DFT results

Task: estimate the r2SCAN+rVV10//rev-vdW-DF2 result for the reaction Ru(Me-amd)2(CO)2* → Ru(Me-amd)2(CO)* + CO* on Ru(0001) precovered with 4.4 C2H5 per nm² (1.59 nm² cell, Me-amd: N,N'-dimethylacetamidinate) (remark: the same calculation in rev-vdW-DF2 missed its lab check on clean surfaces' barriers; the layer rearranges into a higher form than its reference, and a lower one may exist; the barrier may be too high, as the path starts above the reactants' lowest state; the search may have missed a lower arrangement of the layer).
Answer: energy barrier for the surface reaction from the adsorbed initial state 0.59 eV

Q: What does rev-vdW-DF2 give for the reaction Cu(Me-amd)* → Cu* + Me-amd* on Al-terminated θ-CuAl2(001) precovered with 21.9 Cu per nm² (1.46 nm² cell, Me-amd: N,N'-dimethylacetamidinate) (remark: this method missed its lab check on clean surfaces' barriers; the surface itself rearranges; the layer rearranges into a lower form than its reference; an adsorbed state may be short-lived; the layer has a lower arrangement that the search missed; the barrier may be too high, as the path starts above the reactants' lowest state; counts from the reactant's rearranged layer; the top may be too high, as its layer is in a higher form than the reactant's; the layer is metastable)?
A: The energy barrier for the surface reaction from the adsorbed initial state is 0.76 eV.

Task: estimate the r2SCAN+rVV10//rev-vdW-DF2 result for the elementary step AlF3* → AlF2* + F* on D0₂₃-type ZrAl3(110) with Al termination (remark: the same calculation in rev-vdW-DF2 missed its lab check).
Answer: energy barrier for the surface reaction from the adsorbed initial state 0.64 eV and transition-state energy referenced to the vapor-phase reactant -1.92 eV

Task: estimate the r2SCAN+rVV10//rev-vdW-DF2 result for SiH2I2* → SiHI2* + H* on Si-terminated C54-TiSi2(111) with preadsorbed CH3 at 10.3 nm⁻² (lateral cell area: 1.36 nm²) (remark: the same calculation in rev-vdW-DF2 missed its lab check on clean surfaces' barriers; the surface itself rearranges; the layer rearranges into a lower form than its reference; the layer has a lower arrangement that the search missed; counts from the reactant's rearranged layer; may include a further rebuilding of the surface; the barrier may be too low, as DFT didn't follow the whole path).
Answer: energy barrier for the surface reaction from the adsorbed initial state 1.49 eV

Task: estimate the r2SCAN+rVV10//rev-vdW-DF2 result for CH4* → CH3* + H* over Mo(321) with a CH3 precoverage of 7.2 per nm² (lateral cell area: 1.11 nm²) (remark: the same calculation in rev-vdW-DF2 missed its lab check on clean surfaces' barriers; the search may have missed a lower arrangement of the layer).
Answer: energy barrier for the surface reaction from the adsorbed initial state 0.95 eV, reverse barrier height, Eb,rev, from products at infinite separation on the surface 1.52 eV, transition-state energy referenced to the vapor-phase reactant 0.73 eV and ΔΔE_TS (covered − clean, each vs. gas phase) 0.58 eV

Q: What does rev-vdW-DF2 give for SiClF3* dissociation to SiClF2* + F* on the Ti5Si3(0001) surface exposing both Si and Ti (remark: this method missed its lab check; the program warned about an electronic state; the barrier may be too low, as DFT didn't follow the whole path)?
A: The energy barrier for the surface reaction from the adsorbed initial state is 0.12 eV and the transition-state energy referenced to the vapor-phase reactant is -1.73 eV.

Task: estimate the RPBE//rev-vdW-DF2 result for the surface reaction CH3N(CH3)CH2C(CH2)O_ads → CH3N(CH3)CHC(CH2)O_ads + H_ads on NiSi(010) terminated by both Ni and Si atoms (axis convention b < a < c).
Answer: energy barrier for the surface reaction from the adsorbed initial state 0.37 eV

Q: What does RPBE//rev-vdW-DF2 give for the reaction HfCp2(NH)Cl2* → HfCp2(NH)Cl* + Cl* on Hf/N-terminated HfN(100) (remark: the saddle has no imaginary mode on a rigid slab)?
A: The energy barrier for the surface reaction from the adsorbed initial state is 0.34 eV.

Q: What does RPBE//rev-vdW-DF2 give for the bond-breaking step (CH3)3CNH2* → CH3C(CH2)(CH3)NH2* + hydrogen adatom on iridium (111) with a preadsorbed PF3 density of 2.9 nm⁻² (lateral cell area: 1.03 nm²)?
A: The energy barrier for the surface reaction from the adsorbed initial state is 1.17 eV and the ΔΔE_TS (covered − clean, each vs. gas phase) is 0.37 eV.

Q: What does optB88-vdW//rev-vdW-DF2 give for dissociation of adsorbed cyclo[C(CH3)(SiI2)CHCHCHCH] into adsorbed cyclo[C(CH3)(SiI)CHCHCHCH] and adsorbed I on the Si-terminated ZrSi2(021) slab (axis convention c < a < b) (remark: the same calculation in rev-vdW-DF2 missed its lab check; the saddle has no imaginary mode on a rigid slab; the barrier may be too low, as DFT didn't follow the whole path)?
A: The energy barrier for the surface reaction from the adsorbed initial state is 0.21 eV.

Q: What does rev-vdW-DF2 give for Si2Cl6(ads) → SiCl2SiCl3(ads) + Cl(ads) on Si-terminated tetragonal MoSi2(112), (CH3)3CN-precovered at 2.4 nm⁻² (lateral cell area: 1.65 nm²) (remark: this method missed its lab check on clean surfaces' barriers; the barrier may be too low, as DFT didn't follow the whole path)?
A: The energy barrier for the surface reaction from the adsorbed initial state is 0.62 eV and the transition-state energy referenced to the vapor-phase reactant is 0.10 eV.

Task: estimate the r2SCAN+rVV10//rev-vdW-DF2 result for CH3CHCH2* dissociation to CH3CHCH* + H* on the RuAl(110) surface exposing both Al and Ru (remark: the same calculation in rev-vdW-DF2 missed its lab check; the slab's lower magnetic state isn't used).
Answer: energy barrier for the surface reaction from the adsorbed initial state 0.25 eV and transition-state energy referenced to the vapor-phase reactant -1.30 eV